Calculated properties

Calculations on wz-Al₀.₇₅Sc₀.₂₅N with a cation-site In concentration of 4.17% (fully relaxed, single Al₃₄Sc₁₂In₂N₄₈ SQS) with r²SCAN+rVV10 (remark: not checked against measurements) yield a lattice constant a of 3.233 angstrom and a c of 5.043 angstrom.

With ωB97X-D3(BJ), we obtain for gaseous RhMe(CO)2⁻ (doublet, anion of: dicarbonyl(methyl)rhodium) a zero-point energy of 1.343 eV.